compound; symmetry; system; theory; remark; result
rhombohedral copper chromium disulfide; R3m; neutral Cr-on-Cu antisite defect, 28-atom host supercell; GGA-PBEsol; -; "mean radial shift ⟨Δr⟩ of the defect's first neighbours (negative if inward) 0.004 Å; maximum change in position of a host atom 0.059 Å"
trigonal ordered Ga0.5Al0.5N; P3m1; (11-20) surface, 9.4-Å-thick slab; GGA-PBE; doubtful: the cell isn't fully relaxed; calculated bandgap 2.20 eV
trigonal ordered MgS0.5Se0.5; P3m1; (11-20) surface, 10.4-Å-thick slab; GGA-PBE; -; calculated bandgap 3.02 eV
tetragonal ZrSi4GeN8; I-4; -; GGA-PBE; doubtful; directional harmonic mean hole mass ⟨1/mh*⟩⁻¹ 2.248 m0
orthorhombic Co2FeMnP2; Pmn2_1; -; r²SCAN; doubtful: it includes the strain energy of another functional's geometry; formation energy -0.54 eV atom⁻¹
tetragonal PtFe2Ru; P4/mmm; Mn incorporated on the Ru sublattice, 1/8 substitution; GGA-PBEsol; -; "electronic density of states near the Fermi level (within about 0.4 eV) 1.050 states/eV per atom; spin polarization around the Fermi energy 1.01 %; total spin magnetic moment of the cell 3.071 μ_B; largest atomic spin magnetic moment 2.951 μ_B"
rhombohedral TiSi4C5; R3m; P incorporated on the Si sublattice (site 2 of 4), 1/16 substitution; GFN1-xTB (tight binding); -; "calculated largest energy gap near the Fermi level 0.881 eV; calculated electronic gap between occupied and empty levels 0.000 eV"
monoclinic indium(II) selenide; -; 2D sheet, 2-layer stack; PBE+D3(BJ); -; VBM depth below vacuum 5.45 eV
1T-PtSe2; P-3m1; -; PBE+D3(BJ); -; electronic density of states near the Fermi level (within about 0.2 eV) 0.252 states/eV per atom
tetragonal Sn3MgO4; I4mm; -; r2SCAN+D3(BJ); -; "cell parameter a 5.379 Å; c-axis lattice parameter 9.291 Å; density 5.491 g/cm^3; average nearest-neighbor distance ⟨dNN⟩ 2.071 Å; mean interlayer distance 4.646 Å"
rhombohedral B2NP; R3m; neutral B-on-P antisite defect, 28-atom supercell, referenced to the pure elements; PET-OMat-S (machine-learned potential); -; formation enthalpy 1.13 eV
2H-carborundum; P6_3mc; (11-20) surface, 9.2 Å thick hydrogen-passivated film; PBE+D3(BJ); -; VBM depth below vacuum 5.09 eV